When MoO₂Br₂* → MoO₂Br* + Br* on Mo(110) precovered with 6.2 O/nm² (supercell area of 1.12 nm²) is calculated with r²SCAN+rVV10//rev-vdW-DF2 (remark: the same calculation in rev-vdW-DF2 missed its lab check on clean surfaces' barriers; the layer rearranges into a higher form than its reference, and a lower one may exist), the energy of the transition state relative to the gas-phase reactant is -4.44 eV and the energy of the transition state less that on the clean surface, both relative to the gas is 1.31 eV. We ran RPBE//rev-vdW-DF2 on the reaction Ru(C6H6)(chd)* → Ru(cyclo[CCHCHCHCHCH])(chd)* + H* on Ru(0001) precovered with 7.5 NH per nm² (1.59 nm² cell, chd: 1,3-cyclohexadiene) and found that its energy of the transition state relative to the gas-phase reactant is 1.75 eV.